Simulation summary

compound  symmetry  system  theory  result
Mg3HfPd4  P4/mmm  (110) surface, 6.9 Å film  PBEsol  computed E<sub>g</sub> 0.00 eV
tetragonal Y<sub>2</sub>PdGe<sub>2</sub>  P4/mbm  (100) surface, 13.5 Å film  PET-MAD-S 1.6 (machine-learned potential)  γ<sub>surf</sub> 1.33 J m⁻²
monoclinic Bi<sub>2</sub>Sb<sub>4</sub>SeTe<sub>8</sub>  Cm  -  PET-OMat-S+D3(BJ) (machine-learned potential)  minimum optical phonon frequency ω<sub>min</sub> at the Γ point (imaginary modes negative) 32.35 cm-1
tetragonal TaPd  P4/mmm  (110) surface, 9.8 Å film  HSE06  computed E<sub>g</sub> 0.00 eV